Relaxed structures from a DFT study of a P vacancy near the interface of Al2O3 on In-terminated InP(001)

They can include metastable forms and reference structures, such as a clean host or a free molecule. Learned potentials proposed many of the starting structures, and made any amorphous part.

A periodic cell (Al58H2In56O98P47, charge -4, net moment 1 μB), relaxed in r2SCAN:
261
Lattice="11.8136 0 0 0 11.8136 0 0.3338 0.4991 31.6408" pbc="T T T"
In 0.433 0.164 0.018
O 7.876 10.853 0.059
In 9.031 3.1 0.209
In 11.484 6.307 0.193
In 2.74 3.378 0.311
In 6.073 0.073 0.39
In 8.89 9.24 0.928
In 2.905 9.139 1.013
P 4.412 4.896 1.581
P 7.368 1.838 1.688
P 1.452 1.746 1.805
P 10.257 4.715 1.757
P 7.204 7.602 1.784
P 10.585 10.839 1.849
P 1.298 7.484 1.859
P 4.511 10.727 2.016
In 5.803 3.374 3.097
In 8.9 0.362 3.21
In 11.787 3.25 3.224
In 8.741 6.2 3.24
In 2.959 6.116 3.268
In 11.794 9.185 3.324
In 2.913 0.4 3.373
In 5.945 9.106 3.401
P 4.47 1.866 4.724
P 1.445 4.695 4.746
P 7.302 4.71 4.718
P 10.282 7.663 4.714
P 7.434 10.689 4.733
P 10.298 1.839 4.752
P 4.347 7.678 4.771
P 1.493 10.632 4.792
In 5.919 0.34 6.198
In 11.78 0.323 6.208
In 2.947 3.266 6.235
In 8.81 3.288 6.227
In 5.862 6.205 6.218
In 11.778 6.205 6.2
In 8.855 9.171 6.22
In 2.936 9.166 6.29
P 1.454 1.794 7.678
P 7.366 1.8 7.705
P 4.407 4.739 7.709
P 10.292 4.76 7.692
P 1.433 7.669 7.693
P 7.346 7.703 7.665
P 10.32 10.649 7.685
P 4.434 10.677 7.68
In 2.934 0.324 9.171
In 8.85 0.319 9.18
In 5.904 3.283 9.203
In 11.792 3.281 9.172
In 2.911 6.197 9.19
In 8.808 6.236 9.185
In 5.879 9.175 9.174
In 11.775 9.155 9.177
P 4.425 1.791 10.63
P 10.314 1.81 10.63
P 4.408 7.675 10.619
P 10.297 7.69 10.645
P 7.364 10.647 10.624
P 1.43 10.66 10.592
P 1.437 4.745 10.659
P 7.35 4.774 10.674
In 5.927 0.34 12.13
In 11.785 0.319 12.127
In 2.941 3.25 12.133
In 2.878 9.141 12.054
In 8.809 9.159 12.136
In 8.905 3.342 12.155
In 5.832 6.216 12.204
In 11.752 6.212 12.185
P 4.424 10.581 13.457
P 1.438 1.795 13.553
P 7.401 1.859 13.567
P 7.388 7.66 13.63
P 1.413 7.755 13.562
P 10.223 10.706 13.569
P 10.423 4.659 13.703
P 4.295 4.783 13.653
In 2.95 0.259 14.879
In 5.87 3.317 15.024
In 11.621 9.126 15.017
In 5.878 9.201 15.041
In 8.874 0.441 15.14
In 8.955 6.197 15.128
In 2.429 5.948 15.21
In 0.442 3.463 15.4
P 1.364 10.704 16.346
P 4.543 1.591 16.367
P 4.456 7.551 16.361
P 7.192 10.857 16.483
P 10.482 1.737 16.638
P 7.426 4.628 16.593
P 10.464 7.573 16.666
In 2.841 9.046 17.502
In 8.751 9.162 17.492
In 2.873 2.996 17.594
In 6.233 6.48 17.863
In 8.871 3.017 18.112
In 0.313 0.378 18.174
In 1.96 5.595 18.163
In 5.963 0.538 18.321
O 1.525 7.625 18.405
O 7.273 8.083 18.566
O 1.556 1.88 18.877
O 7.759 1.416 19.107
O 4.47 3.168 19.165
O 2.483 9.991 19.347
H 9.482 4.06 19.351
O 8.543 10.186 19.415
O 3.507 5.916 19.718
O 4.33 0.516 19.756
Al 1.113 8.537 19.84
O 0.852 4.579 19.878
O 6.125 5.762 19.932
Al 7.045 9.226 19.902
O 5.45 9.924 19.926
Al 4.722 4.677 19.969
O 11.276 9.232 19.982
O 11.511 11.693 20.114
Al 1.158 2.875 20.247
Al 10.053 10.599 20.299
Al 3.871 10.655 20.271
Al 4.356 2.1 20.707
Al 7.957 1.357 20.908
O 11.957 7.114 20.868
O 11.422 2.432 20.979
O 6.24 2.084 21.117
O 2.378 8.258 21.137
Al 3.192 6.757 21.2
O 9.522 0.445 21.331
O 2.629 2.862 21.26
Al 0.52 5.515 21.304
O 7.209 8.156 21.379
Al 6.251 6.642 21.5
O 4.805 3.973 21.596
Al 10.931 8.385 21.591
Al 11.361 0.744 21.745
O 8.52 3.013 21.682
O 9.549 9.644 21.741
O 3.141 10.611 22.003
Al 10.26 3.236 22.073
Al 6.696 3.597 22.096
O 2.19 5.59 22.135
O 7.298 11.865 22.101
O 4.622 6.866 22.195
O 4.268 1.116 22.333
O 10.952 4.884 22.279
O 1.215 0.86 22.539
O 6.974 5.366 22.515
Al 3.108 4.014 22.591
Al 2.166 9.218 22.619
O 9.829 7.387 22.651
Al 8.418 8.556 22.705
O 0.348 9.126 22.695
Al 5.951 0.996 22.755
Al 8.941 11.425 22.966
Al 2.84 12.103 22.974
O 10.824 11.491 23.28
O 10.961 2.322 23.433
O 6.48 2.612 23.549
Al 10.297 5.97 23.56
O 1.608 3.69 23.762
O 2.869 8.066 23.816
Al 1.009 2.012 23.927
O 4.151 4.707 23.883
O 8.466 9.941 23.919
Al 3.794 6.516 23.976
O 7.552 7.639 24.035
Al 11.789 10.257 24.024
O 8.778 1.06 24.114
Al 7.345 5.917 24.176
O 1.793 10.324 24.299
O 8.998 5.115 24.375
O 2.777 1.229 24.512
O 6.111 12.179 24.544
O 11.72 6.314 24.573
Al 7.284 1.675 24.769
Al 1.175 5.045 24.872
Al 10.276 1.546 25.011
O 5.214 6.751 24.977
Al 2.386 8.95 25.276
Al 8.117 8.89 25.319
O 12.055 1.343 25.375
Al 5.052 4.646 25.407
O 6.821 4.741 25.382
O 2.603 5.889 25.421
O 10.98 9.518 25.413
O 6.301 9.498 25.612
Al 8.536 4.051 25.837
O 9.417 7.535 25.754
O 10.196 3.231 25.928
Al 11.35 7.721 25.858
Al 3.673 1.415 26.028
Al 6.021 11.193 26.009
O 4.612 2.985 26.116
Al 5.359 8.1 26.12
O 7.784 2.441 26.228
O 1.226 8.261 26.387
O 3.698 8.742 26.413
O 9.714 12.191 26.421
O 1.016 4.234 26.455
O 4.527 11.805 26.704
O 8.557 9.655 26.918
Al 10.243 10.455 26.89
Al 0.733 0.933 26.981
O 4.519 5.303 27.081
Al 11.376 3.543 27.22
Al 2.612 5.051 27.16
O 11.1 6.507 27.195
Al 9.336 6.593 27.235
O 12.052 11.129 27.24
O 2.371 1.434 27.279
O 6.569 7.407 27.278
O 8.72 4.962 27.374
O 6.894 12.025 27.355
Al 8.424 1.161 27.498
Al 2.571 8.054 27.778
Al 4.837 3.603 27.878
O 11.517 1.954 28.011
O 1.912 6.383 28.135
Al 5.595 6.26 28.317
Al 7.637 8.779 28.272
O 3.084 3.759 28.368
O 10.788 9.395 28.436
Al 5.351 12.125 28.496
O 4.874 2.032 28.61
O 6.266 4.519 28.588
Al 12.067 6.097 28.578
O 4.148 7.508 28.555
O 8.811 2.546 28.66
O 8.846 7.409 28.661
O 6.08 9.625 28.669
Al 8.017 4.116 28.82
O 11.651 4.391 28.803
Al 0.356 10.38 28.808
Al 3.045 1.906 28.921
O 1.95 9.497 28.873
O 9.164 11.99 28.951
O 3.66 11.906 29.298
Al 10.485 1.305 29.353
Al 5.157 8.492 29.618
Al 9.993 8.363 29.695
O 11.447 7.082 29.822
O 8.443 9.464 29.785
O 6.107 7.015 29.949
O 11.68 11.75 29.873
Al 2.994 10.478 29.965
Al 7.995 11.137 29.959
O 6.421 12.009 29.974
O 1.721 2.137 30.116
Al 0.551 3.474 30.174
O 8.356 4.725 30.435
O 10.891 2.478 30.73
O 4.133 9.347 30.726
H 4.233 3.031 30.933
O 1.241 4.744 31.182
O 10.358 8.452 31.448
O 2.065 10.86 31.399
In 6.954 6.089 31.629

A periodic cell (Al58H2In56O98P47, charge -4, net moment 1 μB), relaxed in r2SCAN:
261
Lattice="11.8136 0 0 0 11.8136 0 0.3338 0.4991 31.6408" pbc="T T T"
In 0.441 0.168 0.01
O 7.896 10.851 0.054
In 9.036 3.106 0.209
In 11.483 6.305 0.197
In 2.741 3.401 0.336
In 6.092 0.063 0.396
In 8.892 9.233 0.943
In 2.912 9.131 1.01
P 4.411 4.915 1.61
P 7.379 1.835 1.7
P 1.457 1.743 1.813
P 10.263 4.711 1.774
P 7.198 7.605 1.806
P 1.302 7.481 1.873
P 10.594 10.835 1.858
P 4.521 10.717 2.024
In 5.805 3.377 3.102
In 8.906 0.353 3.225
In 11.794 3.247 3.242
In 8.741 6.2 3.249
In 2.951 6.102 3.297
In 11.799 9.181 3.337
In 2.924 0.393 3.379
In 5.961 9.109 3.428
P 4.481 1.856 4.744
P 7.313 4.699 4.739
P 10.29 7.654 4.738
P 10.308 1.826 4.776
P 1.445 4.683 4.79
P 4.357 7.669 4.798
P 1.506 10.624 4.811
P 7.444 10.69 4.775
In 5.925 0.335 6.232
In 11.793 0.311 6.231
In 8.816 3.274 6.248
In 5.875 6.194 6.241
In 11.787 6.205 6.233
In 8.865 9.158 6.247
In 2.953 3.241 6.262
In 2.946 9.152 6.312
P 1.476 1.756 7.726
P 7.376 1.789 7.749
P 4.412 4.724 7.735
P 10.314 4.736 7.719
P 1.441 7.671 7.741
P 7.368 7.679 7.707
P 10.34 10.633 7.72
P 4.445 10.657 7.718
In 2.941 0.269 9.231
In 8.87 0.3 9.21
In 5.892 3.263 9.233
In 11.813 3.259 9.197
In 2.922 6.182 9.217
In 8.852 6.216 9.213
In 5.886 9.148 9.204
In 11.795 9.165 9.236
P 4.414 1.767 10.678
P 10.36 1.771 10.67
P 1.453 4.725 10.698
P 7.377 4.748 10.68
P 4.409 7.656 10.667
P 10.347 7.659 10.7
P 1.453 10.626 10.716
P 7.383 10.619 10.651
In 5.926 0.298 12.143
In 8.903 3.286 12.139
In 11.842 0.352 12.238
In 2.924 3.222 12.188
In 5.88 6.196 12.192
In 2.855 9.033 12.18
In 8.842 9.137 12.15
In 11.825 6.205 12.256
P 4.382 10.587 13.486
P 7.457 1.775 13.569
P 4.434 4.676 13.622
P 7.378 7.673 13.643
P 10.299 10.63 13.599
P 1.402 1.908 13.741
P 10.345 4.696 13.683
P 1.545 7.539 13.792
In 2.951 0.288 14.943
In 5.929 3.187 15.05
In 11.712 9.064 15.046
In 5.849 9.202 15.028
In 8.909 0.348 15.126
In 8.872 6.175 15.139
In 11.887 3.58 15.529
In 2.853 5.653 15.472
P 4.575 1.532 16.44
P 4.513 7.531 16.417
P 1.391 10.688 16.38
P 7.186 10.83 16.469
P 7.403 4.602 16.623
P 10.427 1.673 16.684
P 10.403 7.565 16.654
In 3.076 3.276 17.534
In 2.805 8.941 17.505
In 8.743 9.182 17.511
In 0.523 5.684 17.846
In 6.248 6.465 17.932
In 8.824 2.989 18.135
In 0.403 0.441 18.174
O 1.383 7.613 18.344
In 5.956 0.407 18.407
O 7.278 8.101 18.601
O 1.547 2.131 18.661
O 7.747 1.376 19.115
O 4.507 3.214 19.151
H 9.512 4.047 19.325
O 2.529 9.941 19.325
O 8.573 10.221 19.406
O 3.548 5.942 19.651
O 4.24 0.563 19.752
O 0.763 4.643 19.843
Al 1.078 8.507 19.82
O 5.53 10.116 19.835
Al 7.076 9.277 19.911
Al 4.715 4.724 19.968
O 6.182 5.743 19.966
O 11.28 9.281 19.991
O 11.561 11.75 20.1
Al 1.153 2.956 20.154
Al 3.862 10.692 20.249
Al 10.082 10.656 20.298
Al 4.34 2.137 20.696
O 11.889 7.125 20.827
Al 7.962 1.367 20.911
O 11.447 2.464 20.936
O 6.237 2.089 21.107
Al 3.187 6.737 21.114
O 2.336 8.229 21.113
O 2.605 2.894 21.195
O 9.546 0.463 21.312
Al 0.507 5.546 21.303
O 7.172 8.208 21.388
Al 6.244 6.663 21.512
O 4.79 3.966 21.582
Al 10.912 8.417 21.589
O 8.526 3.028 21.659
O 9.533 9.678 21.732
Al 11.386 0.796 21.754
Al 10.274 3.255 22.039
O 3.156 10.596 21.978
Al 6.687 3.614 22.083
O 2.176 5.596 22.095
O 7.309 11.876 22.09
O 4.6 6.88 22.164
O 4.26 1.128 22.327
O 10.943 4.905 22.282
O 1.243 0.867 22.528
O 6.954 5.382 22.527
Al 3.093 4.028 22.558
O 9.815 7.412 22.642
Al 2.166 9.201 22.588
Al 5.949 1.009 22.74
Al 8.408 8.582 22.708
O 0.347 9.122 22.692
Al 8.961 11.427 22.952
Al 2.851 12.082 22.977
O 10.841 11.495 23.265
O 10.98 2.297 23.375
O 6.488 2.62 23.533
Al 10.281 5.994 23.561
O 1.613 3.698 23.741
O 2.873 8.073 23.797
Al 1.041 2.013 23.917
O 4.145 4.715 23.857
Al 3.805 6.527 23.94
O 8.475 9.958 23.921
O 7.554 7.658 24.033
Al 11.804 10.266 24.016
O 8.79 1.071 24.088
Al 7.312 5.94 24.191
O 1.813 10.339 24.271
O 8.98 5.139 24.369
O 2.785 1.227 24.509
O 6.118 12.185 24.529
O 11.721 6.326 24.559
Al 7.295 1.679 24.749
Al 1.181 5.056 24.857
O 5.235 6.758 24.939
Al 10.288 1.55 24.985
Al 8.127 8.902 25.319
Al 2.401 8.96 25.255
O 12.065 1.355 25.356
Al 5.042 4.635 25.386
O 6.811 4.736 25.379
O 2.611 5.897 25.402
O 10.993 9.528 25.404
O 6.311 9.508 25.602
O 9.431 7.545 25.741
Al 8.539 4.056 25.814
Al 11.364 7.732 25.849
O 10.209 3.24 25.888
Al 3.678 1.414 26.027
Al 6.027 11.201 26
O 4.612 2.984 26.102
Al 5.372 8.103 26.099
O 7.797 2.441 26.207
O 1.022 4.241 26.436
O 1.241 8.275 26.368
O 3.713 8.744 26.389
O 9.724 12.193 26.396
O 4.533 11.806 26.696
O 8.569 9.662 26.914
Al 10.254 10.462 26.884
Al 0.737 0.942 26.968
Al 2.619 5.059 27.147
O 4.527 5.308 27.06
Al 11.379 3.554 27.201
O 11.114 6.519 27.186
Al 9.349 6.598 27.221
O 12.059 11.138 27.23
O 2.376 1.437 27.274
O 8.741 4.963 27.349
O 6.584 7.408 27.252
O 6.901 12.031 27.344
Al 8.437 1.157 27.477
Al 2.585 8.062 27.762
Al 4.847 3.608 27.865
O 11.518 1.963 27.991
O 1.92 6.393 28.119
Al 5.612 6.263 28.298
Al 7.646 8.781 28.267
O 3.093 3.765 28.352
O 10.801 9.399 28.431
O 4.16 7.514 28.534
Al 5.363 12.129 28.495
O 4.882 2.037 28.599
O 8.836 2.539 28.629
O 6.286 4.518 28.563
Al 12.078 6.106 28.573
O 8.859 7.413 28.648
O 6.088 9.625 28.66
Al 8.041 4.11 28.793
O 11.666 4.396 28.788
Al 0.368 10.388 28.799
Al 3.052 1.914 28.916
O 1.964 9.507 28.858
O 9.177 11.987 28.933
Al 10.489 1.317 29.338
O 3.672 11.911 29.296
Al 5.167 8.489 29.61
Al 10.002 8.365 29.691
O 11.459 7.087 29.821
O 8.452 9.465 29.777
O 6.122 7.014 29.927
O 11.691 11.761 29.862
Al 3.006 10.48 29.96
Al 8.013 11.139 29.954
O 6.438 12.013 29.972
O 1.727 2.144 30.108
Al 0.557 3.48 30.168
O 8.416 4.713 30.393
O 10.898 2.482 30.721
O 4.141 9.343 30.719
H 4.221 3.067 30.93
O 1.239 4.75 31.184
O 10.356 8.448 31.448
O 2.074 10.859 31.394
In 6.994 6.064 31.605

A periodic cell (Al58H2In56O98P47, charge -4, net moment 1 μB), relaxed in r2SCAN:
261
Lattice="11.8136 0 0 0 11.8136 0 0.3338 0.4991 31.6408" pbc="T T T"
In 0.44 0.155 0.009
O 7.904 10.84 0.065
In 9.015 3.127 0.202
In 11.447 6.293 0.219
In 6.09 0.042 0.402
In 2.729 3.445 0.393
In 2.909 9.093 1.014
In 8.86 9.206 0.985
P 7.35 1.845 1.692
P 4.329 4.998 1.666
P 1.425 1.743 1.817
P 10.229 4.707 1.801
P 7.117 7.628 1.826
P 1.258 7.487 1.896
P 10.565 10.833 1.864
P 4.494 10.712 2.025
In 5.751 3.414 3.06
In 8.861 0.35 3.217
In 11.752 3.236 3.25
In 8.672 6.213 3.23
In 11.762 9.187 3.348
In 2.892 0.39 3.371
In 2.849 6.079 3.358
In 5.937 9.124 3.455
P 4.44 1.87 4.736
P 7.263 4.701 4.737
P 10.235 7.656 4.743
P 10.261 1.819 4.784
P 4.301 7.678 4.808
P 1.471 10.63 4.824
P 7.399 10.716 4.808
P 1.351 4.665 4.852
In 11.748 0.309 6.228
In 5.865 0.352 6.235
In 8.762 3.275 6.236
In 5.82 6.197 6.226
In 8.813 9.157 6.246
In 2.903 3.225 6.264
In 11.698 6.204 6.256
In 2.903 9.152 6.317
P 1.43 1.741 7.749
P 4.355 4.726 7.73
P 1.388 7.665 7.74
P 7.311 7.678 7.715
P 10.294 10.629 7.721
P 4.399 10.655 7.734
P 7.325 1.798 7.754
P 10.232 4.733 7.752
In 2.889 0.244 9.243
In 8.812 0.291 9.189
In 5.831 3.267 9.212
In 11.758 3.256 9.191
In 2.868 6.18 9.207
In 8.768 6.216 9.233
In 5.835 9.142 9.21
In 11.742 9.15 9.216
P 4.382 1.751 10.667
P 10.298 1.758 10.657
P 1.397 4.729 10.696
P 7.265 4.76 10.701
P 4.353 7.646 10.682
P 10.29 7.667 10.699
P 1.411 10.569 10.725
P 7.341 10.611 10.661
In 5.886 0.29 12.139
In 2.889 3.213 12.135
In 8.814 3.277 12.085
In 11.772 0.299 12.18
In 5.782 6.194 12.244
In 11.763 6.216 12.238
In 2.812 8.996 12.216
In 8.796 9.133 12.158
P 4.341 10.58 13.491
P 1.369 1.838 13.625
P 7.403 1.785 13.566
P 10.243 4.701 13.604
P 10.26 10.62 13.621
P 4.309 4.66 13.674
P 7.341 7.664 13.661
P 1.495 7.484 13.844
In 2.924 0.312 14.917
In 5.874 3.193 15.048
In 5.806 9.191 15.028
In 8.912 0.411 15.112
In 8.82 6.132 15.136
In 11.719 9.082 15.056
In 0.169 3.627 15.232
In 2.633 5.443 15.551
P 4.524 1.552 16.447
P 4.441 7.454 16.356
P 1.355 10.753 16.388
P 7.154 10.88 16.434
P 10.452 1.85 16.585
P 7.34 4.617 16.638
P 10.349 7.583 16.637
In 2.891 9.048 17.39
In 8.696 9.224 17.452
In 3.134 3.369 17.568
In 6.193 6.509 17.935
In 0.339 0.604 18.098
In 8.827 3.061 18.12
In 5.992 0.466 18.382
O 1.444 7.856 18.369
In 11.951 6.192 18.474
O 1.572 2.224 18.625
O 7.258 8.139 18.573
O 7.795 1.412 19.097
O 4.547 3.257 19.163
H 9.53 4.104 19.319
O 2.695 10.061 19.295
O 8.653 10.216 19.36
O 3.529 5.952 19.669
Al 1.334 8.928 19.739
O 4.315 0.621 19.751
O 0.818 4.645 19.931
Al 7.147 9.292 19.916
O 5.628 10.177 19.872
Al 4.724 4.763 19.996
O 6.181 5.785 19.965
O 11.461 9.34 20.049
O 11.584 11.803 20.023
Al 1.189 2.96 20.169
Al 10.148 10.651 20.284
Al 3.992 10.769 20.291
Al 4.394 2.178 20.71
O 11.699 6.944 20.692
Al 8.001 1.377 20.9
O 11.475 2.468 20.939
O 6.281 2.111 21.105
Al 3.159 6.763 21.12
O 2.281 8.254 21.104
O 2.642 2.894 21.204
O 9.582 0.44 21.294
Al 0.502 5.503 21.406
O 7.209 8.204 21.375
Al 6.254 6.682 21.521
Al 10.976 8.352 21.538
O 4.811 3.967 21.593
O 9.582 9.591 21.642
Al 11.421 0.795 21.747
O 8.567 3.021 21.666
O 3.198 10.586 21.977
Al 10.305 3.234 22.072
Al 6.726 3.621 22.101
O 2.178 5.628 22.145
O 4.596 6.89 22.146
O 7.349 11.885 22.075
O 4.305 1.116 22.317
O 10.963 4.861 22.384
O 1.284 0.857 22.507
O 6.951 5.391 22.533
Al 3.109 4.029 22.573
Al 2.185 9.2 22.62
Al 5.991 1.005 22.741
O 9.871 7.39 22.655
Al 8.473 8.553 22.684
O 0.37 9.02 22.714
Al 8.995 11.436 22.946
Al 2.889 12.081 22.97
O 10.883 11.433 23.194
O 11.017 2.234 23.366
O 6.527 2.607 23.536
Al 10.277 5.995 23.624
O 1.635 3.68 23.741
O 2.911 8.063 23.796
Al 1.072 1.985 23.921
O 4.171 4.7 23.865
O 8.538 9.944 23.877
Al 3.833 6.514 23.956
O 7.597 7.658 24.011
Al 11.806 10.206 23.998
O 8.834 1.056 24.085
Al 7.264 5.958 24.218
O 1.823 10.308 24.244
O 8.956 5.135 24.373
O 2.813 1.207 24.505
O 6.157 12.165 24.517
O 11.751 6.309 24.581
Al 7.332 1.655 24.75
Al 1.21 5.044 24.869
O 5.302 6.764 24.898
Al 10.317 1.547 25.012
Al 2.428 8.945 25.258
Al 8.169 8.897 25.293
O 0.28 1.321 25.355
Al 5.057 4.562 25.395
O 6.811 4.702 25.378
O 2.645 5.89 25.402
O 11.016 9.513 25.41
O 6.347 9.499 25.571
O 9.472 7.522 25.718
Al 8.555 4.044 25.795
O 10.247 3.238 25.866
Al 11.397 7.718 25.863
Al 3.693 1.382 26.039
Al 6.05 11.182 25.994
O 4.636 2.937 26.108
Al 5.409 8.099 26.089
O 7.837 2.423 26.197
O 1.06 4.22 26.438
O 1.271 8.265 26.368
O 3.746 8.725 26.378
O 9.748 12.174 26.392
O 4.548 11.77 26.682
O 8.592 9.646 26.893
Al 10.278 10.444 26.898
Al 0.755 0.922 26.979
O 4.561 5.278 27.049
Al 11.406 3.547 27.204
Al 2.649 5.043 27.167
O 11.143 6.514 27.201
Al 9.377 6.588 27.213
O 6.617 7.388 27.222
O 12.081 11.116 27.235
O 2.395 1.417 27.278
O 8.776 4.951 27.313
O 6.917 12.019 27.33
Al 8.459 1.124 27.475
Al 2.612 8.045 27.768
Al 4.885 3.581 27.881
O 11.533 1.95 27.98
O 1.937 6.379 28.122
Al 5.659 6.245 28.292
Al 7.652 8.768 28.253
O 3.131 3.747 28.357
O 10.811 9.391 28.44
O 4.184 7.487 28.52
Al 5.378 12.089 28.5
O 4.902 2.004 28.603
O 8.885 2.504 28.596
O 6.338 4.488 28.551
Al 12.095 6.098 28.599
O 8.876 7.412 28.625
O 6.075 9.608 28.616
Al 8.109 4.086 28.759
O 11.7 4.383 28.786
Al 0.384 10.372 28.811
Al 3.07 1.898 28.928
O 1.982 9.486 28.857
O 9.194 11.961 28.93
Al 10.491 1.319 29.333
O 3.685 11.886 29.295
Al 5.188 8.463 29.604
Al 9.996 8.354 29.698
O 11.476 7.097 29.834
O 8.442 9.453 29.762
O 6.17 7.008 29.893
O 11.701 11.752 29.857
Al 3.021 10.457 29.967
Al 8.035 11.127 29.968
O 6.452 11.981 29.972
O 1.736 2.132 30.104
Al 0.561 3.466 30.186
O 8.631 4.719 30.275
O 10.908 2.463 30.726
O 4.155 9.316 30.718
H 4.198 3.102 30.976
O 1.22 4.748 31.198
O 2.076 10.838 31.392
O 10.313 8.425 31.462
In 7.056 5.956 31.578
